{"compound": "a 3-atom Ti cluster on bare TiN(111), ending in Ti", "system": "lowest form found, unreacted with the surface", "method": "r2SCAN+rVV10", "remark": "this method missed its lab check; the program warned about an electronic state; the slab's magnetism may be an artefact", "detachment energy of one atom to an isolated adatom [eV]": 0.49}
{"compound": "Ru_3 cluster on 1L-WSe2", "system": "lowest form found, unreacted with the surface", "method": "DFT (PBEsol)", "remark": "the same calculation in r2SCAN+rVV10 missed its lab check; rests on an intact structure that is metastable against reacting with the surface", "detachment energy of one atom to an isolated adatom [eV]": 2.47}
{"compound": "Ti_6 cluster on α-cristobalite SiO2(101) with 4.9 single silanols per nm²", "system": "lowest form found, unreacted with the surface", "method": "rev-vdW-DF2", "remark": "the same calculation in r2SCAN+rVV10 missed its lab check; may include a change of the surface itself; rests on an intact structure that is metastable against reacting with the surface; the program warned about an electronic state", "detachment energy of one atom to an isolated adatom [eV]": 2.59}
{"compound": "a 6-atom Mo cluster on bare α-Al2O3(0001)", "system": "lowest form found, unreacted with the surface", "method": "DFT (PBEsol)", "remark": "the same calculation in r2SCAN+rVV10 missed its lab check; the program warned about an electronic state", "detachment energy of one atom to an isolated adatom [eV]": 4.02}